Simulation summary

ZrTa3C4 (P21/m), (010) surface, 6.4 Å film | DFT-r2SCAN | electronic DOS in a window of about ±0.2 eV centered on the Fermi energy 0.416 states/eV per atom
cubic lithium arsenide (Li3As) (Fm-3m), (110) surface plane, t_film = 6.5 Å | DFT (LDA) (remark: doubtful: it includes the strain energy of another functional's geometry) | surface energy 0.8 J/m^2